Computed values

When GaAl₂As₃ [P3m1] is calculated with HSE, the calculated direct band gap is 1.989 eV. When Cs₂H₂FCl₃ [Fmm2] (+2.4% uniaxial deformation along [100], cell otherwise fixed) is calculated with r²SCAN (remark: without LO-TO splitting), the ω_max(Γ) is 2846 cm⁻¹. We ran optB88-vdW on ordered Ta₀.₅Nb₁.₅Se [P4mm] and found that its density of states within about 0.4 eV of the Fermi energy is 0.593 states/eV per atom. When RbRhS2 [P-3m1] is calculated with r2SCAN+D3(BJ)-ATM, the wavenumber of the lowest-lying optical phonon at the Brillouin zone centre (negative if imaginary) is 77.95 cm⁻¹, the average high-frequency dielectric constant is 8.503 and the zero-frequency electronic refractive index (directional average) is 2.916.